First-principles data

| Compound | Space group | Case | Method | Remark | Result | lab value |
|---|---|---|---|---|---|---|
| Sc7TaPt2Pd4Zn2 | R3m, no. 160 | far configuration | PBEsol | doubtful: the cells may differ in a second way, such as a distortion that only some of them made, so their differences needn't come from the stated change | pair association energy (negative favors association) -0.392 eV | - |
| cesium uranium hafnium telluride CsUHfTe5 | Pmma, no. 51 | - | HSE06 | - | average DOS within approximately ±0.4 eV of the Fermi level 0.197 states/eV per atom; spin polarization around the Fermi energy 11.39 %; largest on-site spin moment 2.005 μ_B | - |
| In5N2P3(010) | Cm, no. 8 | slab thickness = 7.8 Å | LDA | doubtful: it includes the strain energy of another functional's geometry | surface energy 0.82 J/m2 | - |
| Y2IrIn | P4/mmm | neutral Ir vacancy, 32-atom cell, from the pure elements | r²SCAN | - | defect formation energy 1.24 eV | - |
| Ag2GeTe3(110) | Cmc21, no. 36 | slab thickness = 13.2 Å | r²SCAN | - | ionisation energy 5.19 eV | - |
| YBiO2F2 | P-4m2, no. 115 | neutral point defect V_Bi, cell size N_atoms = 24 | r²SCAN | - | mean outward displacement of first-shell atoms from the defect site 0.218 angstrom; largest atomic shift in the host crystal 0.453 angstrom | - |
| Ga5Al2As3Sb4 | Imm2, no. 44 | neutral point defect As_Sb (next to 1 Al and 3 Ga), 28-atom host supercell, chemical potentials taken from the elemental phases | HSE06 | doubtful: it includes the strain energy of another functional's geometry | defect formation energy -0.48 eV | - |
| ilmenite-type cadmium metastannate | - | point defect Ta_Cd, 1 of 8 replaced | HSE06 | doubtful: it includes the strain energy of another functional's geometry | substitution energy E_sub -0.90 eV | - |
| Zr4Ti4Zn4GaSi3 | I222, no. 23 | - | PET-MAD-S 1.6 (machine-learned potential) | - | bulk modulus 116 GPa | - |
| Bi2TeSe2 | Cm, no. 8 | - | optB86b-vdW | - | formation energy -0.33 eV/atom | Bi2TeSe2 (R-3m): formation enthalpy = -128 kJ/mol, or -0.265 eV/atom |
| LaCu2GaSn | P4/nmm | (100) surface, 10.9 Å film | r2SCAN+SOC | - | calculated bandgap energy 0.00 eV | - |
| BeNaAgSiSe4 | I-4, no. 82 | - | WC | doubtful: it includes the strain energy of another functional's geometry | formation energy referenced to the I-4 phases of BeAg2SiSe4 and BeNa2SiSe4 29.06 meV per atom | - |
| Ta3Si5C8 | P3m1, no. 156 | - | LDA | - | average DOS within approximately ±0.4 eV of the Fermi level 0.314 states/eV per atom | - |
| Np2Ni2In | P4/mbm | (100) surface, 3.5 Å film | r²SCAN | not the ground state | average DOS within approximately ±0.2 eV of the Fermi level 0.690 states/eV per atom; spin polarization around the Fermi energy 24.70 %; largest on-site spin moment 4.103 μ_B | - |
| RuCoNi intermetallic | C2/m, no. 12 | - | PBEsol | - | average DOS within approximately ±0.2 eV of the Fermi level 1.411 states/eV per atom; spin polarization around the Fermi energy -2.77 %; G_VRH 141.3 GPa; aggregate Young's modulus Y (VRH) 358.6 GPa; largest on-site spin moment 1.083 μ_B; ν_VRH 0.269 | - |
| Hf2CSe MAX phase | - | - | r2SCAN+SOC | doubtful: it includes the strain energy of another functional's geometry | formation energy -1.33 eV/atom | - |
| U2SiGeO7N | C2, no. 5 | middle one of the dopant pairs | PBEsol | - | d_min(N–N) 3.267 angstrom | - |
| barium palladium germanide BaPd2Ge | P63/mmc, no. 194 | neutral point defect V_Pd, cell size N_atoms = 32 | r²SCAN | - | average DOS within approximately ±0.4 eV of the Fermi level 0.553 states/eV per atom | - |
| hafnium zirconium niobium sulfide Hf2Zr2NbS10 | P-3m1, no. 164 | neutral point defect S_Zr, 45-atom host supercell, chemical potentials taken from the elemental phases | SG4 | doubtful: it includes the strain energy of another functional's geometry | defect formation energy 6.24 eV | - |
| IrPtGe | F-43m | neutral Pt interstitial, 24-atom cell | PBEsol | - | average DOS within approximately ±0.4 eV of the Fermi level 0.340 states/eV per atom | - |
| MgCN2 (magnesium cyanamide) | R-3m, no. 166 | point defect As_N, 1 of 32 replaced | r²SCAN | - | lattice parameter a 3.309 angstrom; cell length c 14.23 angstrom; mean shortest interatomic distance from the doping site 1.710 angstrom; change in average atomic volume 3.550 % | - |
| MgGa2GeO6(100) | C2/c, no. 15 | slab thickness = 8.3 Å | SevenNet-l3i5+D3(BJ) (machine-learned potential) | - | surface energy 0.44 J/m2 | - |
| iridium gold silicide Ir2AuSi2 | I4/mmm, no. 139 | point defect As_Si, 1 of 18 replaced | r²SCAN | - | average DOS within approximately ±0.4 eV of the Fermi level 0.181 states/eV per atom | - |
| B31 nickel monosilicide(001) | - | slab thickness = 13.8 Å | LDA | - | average DOS within approximately ±0.2 eV of the Fermi level 0.399 states/eV per atom | - |
| calcium zinc phosphide CaZnP | C2/m, no. 12 | - | PBEsol | - | calculated bandgap energy 0.69 eV | - |
| Ti6NO | P-31c | - | SevenNet-l3i5 (machine-learned potential) | - | G_VRH 65.28 GPa; aggregate Young's modulus Y (VRH) 170.5 GPa; second-order elastic constant C11 231.2 GPa; second-order elastic constant C12 99.01 GPa; second-order elastic constant C13 102.2 GPa; second-order elastic constant C33 249.8 GPa | - |
| Co2ZnAl3 intermetallic | P4/mmm, no. 123 | (101)-oriented surface, slab thickness = 5.5 Å | TASK | doubtful | work function φ 3.85 eV | - |
| La5YP2S4 | P1, no. 1 | - | PET-MAD-S 1.6 (machine-learned potential) | - | formation energy -2.26 eV/atom | - |
| Ga3AlPAs3(11-20) | P3m1, no. 156 | slab thickness = 9.9 Å | PET-OMAD-S (machine-learned potential) | - | surface energy 0.65 J/m2 | - |
| SrPb2Te3 | P-3m1 | (11-20) surface, 6.9 Å film | HSE06 | - | electron affinity 3.62 eV | - |
| Pt2NiCu2Al7 | Cm | - | r²SCAN | - | formation energy -0.50 eV/atom | - |
| Ni3Cu intermetallic | R-3m, no. 166 | - | HSE06 | - | average DOS within approximately ±0.2 eV of the Fermi level 0.227 states/eV per atom; spin polarization around the Fermi energy -7.43 %; largest on-site spin moment 1.031 μ_B | - |